We ran r²SCAN on HSE06 geometries on the O-N pair (O_{i}–N_{i}) in 4H-carborundum (4H polytype, charge 0, spin 1/2, about Cs symmetry, nucleus: N with 1 C at 1.35 Å and 2 Si at 1.72 to 1.83 Å, part of the defect and with the most spin) (remark: this charge is never the stable one; in a test radical the isotropic part was over 25% off the all-electron value) and found that its isotropic ¹⁴N hyperfine coupling a is 20.1 MHz and its axial ¹⁴N hyperfine coupling b (A∥ = a + 2b) is 18.5 MHz.
We ran r2SCAN meta-GGA on AlN (wurtzite), Zn content 12.5% and W content 4.17% of cation sites (stress-free, one quasi-random Al40Zn6W2N48 cell) and found that its longitudinal sound speed along c at open circuit is 9.26 km/s.
When Ge substituting for Si in alpha-quartz silicon(IV) oxide (P3_221, No. 154) (net spin 0 μB at charge 0 and 1 μB at charge -1) is calculated with HSE06 hybrid DFT (remark: the same atoms are lower as another defect; such values missed their lab check), the relaxation energy (charge 0, from the geometry of charge -1) is 2.77 eV.
We ran scalar-relativistic CCSD(T) on the Cr–Os pair (neutral atoms, isolated) (lowest electronic state found, relative to the separate atoms) (remark: not checked against measurements) and found that its interaction energy (0.4 Å apart) is 4559.6 eV, its interaction energy (0.45 Å apart) is 3181.7 eV, its interaction energy (0.5 Å apart) is 2282.7 eV, its interaction energy (0.6 Å apart) is 1242.0 eV, its interaction energy (0.7 Å apart) is 685.6 eV and its interaction energy (0.8 Å apart) is 383.1 eV.
We ran CCSD(T)//ωB97X-D3(BJ) on the gas-phase dissociative ionization e⁻ + SnH2(iPr) → SnH2 + iPr⁺ + 2 e⁻ (remark: not checked against measurements) and found that its thermochemical threshold energy at 0 K is 8.85 eV.
We ran harmonic transition-state theory on rev-vdW-DF2 on the reaction cyclo[CCHCH(O)CHCH]* + O* → cyclo[CCCH(O)CHCH]* + OH* on Ru(10-11) (remark: this method missed its lab check on barriers; the barrier may be too low, as DFT didn't follow the whole path) and found that its log10 of the forward rate constant in s⁻¹ (200 °C, per site at unit coverages) is -4.1, its log10 of the forward rate constant in s⁻¹ (300 °C, per site at unit coverages) is -1.1, its log10 of the forward rate constant in s⁻¹ (400 °C, per site at unit coverages) is 1.0 and its log10 of the backward rate constant in s⁻¹ (300 °C, per site at unit coverages) is 6.2.
We ran CCSD(T) with measured sublimation enthalpies and rev-vdW-DF2's formation energy of the solid on the deposition of RuAl6(s) from Ru(CO)4(g) and 6 Al(CH3)3(g), releasing 4 CO(g) and 18 CH3(g) and found that its reaction enthalpy at 298 K is 28.76 eV.
When V solute atom at an Cu lattice site, coherent TB on (111), in Cu (copper) (Fm-3m, No. 225) is calculated with r2SCAN meta-GGA, the Bader charge of V (on the site nearest the fault plane) is 1.01 e, the distance from V to its nearest atom (on the site nearest the fault plane) is 2.559 Å, the Bader charge of V (far from the fault) is 1.02 e, the distance from V to its nearest atom (far from the fault) is 2.557 Å and the relaxation volume (far from the fault) is 3.9 Å³.
We ran LAK on r²SCAN geometries on an In atom (neighbours O at 2.01, 2.13, 2.19 and 2.22 Å; nearest metal Ga at 2.86 Å; 1.91 Å from the defect) with the most spin in its sphere at an O vacancy (charge +1; the missing O was bonded to 3 In and 1 Ga; nearest metals In at 1.9 Å, In at 2.3 Å, In at 2.5 Å, Ga at 2.8 Å and In at 3.8 Å) in In-Ga-Zn oxide (amorphous, 3:2:1 metal atomic ratio) (remark: a learned potential made the glass; it may ionize in a larger cell; this form is never the stable one in HSE06) and found that its net s spin on the atom (in its PAW sphere) is 0.078 electrons, its net p spin on the atom (in its PAW sphere) is 0.059 electrons and its net d spin on the atom (in its PAW sphere) is 0.006 electrons.
When the bcc molybdenum (110) junction with a 3-atomic-plane N-terminated rock-salt TiN(111) liner (listed from the bottom up, matched at 10:9:10 surface cells, strained by up to 0.9%, close-packed rows parallel) is calculated with r2SCAN meta-GGA (remark: an idealized interface), the interlayer spacing (between the lower Mo and the TiN) is 1.25 Å, the shortest Mo-N distance (between the lower Mo and the TiN) is 2.07 Å and the shortest Mo-Ti distance (between the lower Mo and the TiN) is 2.86 Å.
We ran PBE0-D3(BJ) on gaseous [InCl2(NEt2)]2 and found that its In-Cl distance (centre to ligand) is 2.337 Å, its In-N distance (centre to ligand) is 2.196 Å, its intrinsic atomic orbital charge on the central In is 0.96 e, its Bader charge on the central In is 1.64 e and its distance between the two central atoms is 3.173 Å.
We ran HSE06 ΔSCF on the mean line of the regular O atoms inside the amorphous SiO2 in a stack of SiO2 film on the Si(110) substrate (remark: one small model of the interface) and found that its core-level O 1s binding energy (from the valence band maximum of Si, calibrated to one measured line) is 532.06 eV.
When an O atom (bonded to 2 In and 2 Ga at 1.82 to 2.45 Å) in amorphous In-Ga oxide (In:Ga = 1:1) (defect-free, quenched sample 1) is calculated with HSE06 on r²SCAN geometries (remark: such values missed their lab check; a learned potential made the glass), the quadrupole coupling C_Q of ¹⁷O is -2.98 MHz.
We ran HSE06 hybrid DFT on Pd substituting for Al in alpha-aluminum(III) oxide (net spin 0 μB at charge +1 and 1 μB at charge 0) and found that its transition level above valence band (+1/0) is 2.93 eV and its transition level below conduction band (+1/0) is 5.18 eV.
We ran HSE06 hybrid DFT on an adatom of Ru on free-standing monolayer 2H-MoTe2 (remark: the same atoms are lower as another defect; such sites, shapes and spins missed their lab check) and found that its height of the Ru atom above the sheet's outer atomic plane (charge 0) is 1.20 Å, its Bader charge of the Ru atom (charge 0) is -0.11 e, its net spin moment (charge -1) is 1 μB, its distance from the Ru atom to its nearest neighbour, Te (charge -1) is 2.46 Å, its height of the Ru atom above the sheet's outer atomic plane (charge -1) is 1.15 Å and its Bader charge of the Ru atom (charge -1) is -0.28 e.
When an In atom (bonded to 5 O at 2.08 to 2.24 Å) (the higher in coupling of 2 such) in amorphous In2O3 (defect-free, quenched sample 3) is calculated with LAK on r²SCAN geometries (remark: such values missed their lab check, which had only other elements; a learned potential made the glass), the quadrupole coupling C_Q of ¹¹⁵In is 120 MHz.